| formula | space group | system | theory | remark | result |
|---|---|---|---|---|---|
| bixbyite indium oxide | - | substitutional Be impurity at the In site, In site of point symmetry C2, -1 charge state, Be displaced from the lattice site on relaxation | HSE | - | on-site force constant of Be along the softest direction 7.8 eV/Å²; Be self-force constant in the principal direction of intermediate stiffness 13.9 eV/Å²; on-site spring constant k_max of beryllium in the direction of greatest stiffness 16.1 eV/Å² |
| zinc-blende ZnSe | - | substitutional Be impurity at the Zn site, neutral charge state | GGA-PBEsol | a lower structure may have been missed; this charge state may not be the stable one | onsite force constant Φii of the beryllium atom along any direction 6.4 eV/Å² |
| diamond-cubic germanium | Fd-3m, #227 | substitutional Be, q = -2 | GGA-PBEsol | from a small supercell, whose images affect the defect strongly; the host's gap nearly or wholly closes in this functional | onsite force constant Φii of the beryllium atom along any direction 8.5 eV/Å² |
| cubic indium phosphide | F-43m, #216 | substitutional Be impurity at the In site, q = -1 | GGA-PBEsol | - | onsite force constant Φii of the beryllium atom along any direction 6.2 eV/Å² |